With optB88-vdW on rev-vdW-DF2 geometries, we obtain for an ordered monolayer of the sulfonic acid C6H6O3S (R-SO3H → RSO3* + ½ H2, R = phenyl) on Ni(111) (clean surface) (3.85 molecules/nm², 2 per cell) (remark: not checked against measurements; uncertain by about 0.2 μB) a change in the ferromagnetic slab's spin moment on coating of 0.2 μB per molecule.
Calculations on an ordered monolayer of the phosphonic acid C10H6F17O3P (R-PO(OH)2 → RPO3H* + ½ H2, R = 1H,1H,2H,2H-perfluorodecyl) on Co(0001) (clean surface) (3.17 molecules/nm², 1 per cell) with optB88-vdW on rev-vdW-DF2 geometries (remark: not checked against measurements; uncertain by about 0.2 μB) yield a change in the ferromagnetic slab's spin moment on coating of 0.0 μB per molecule.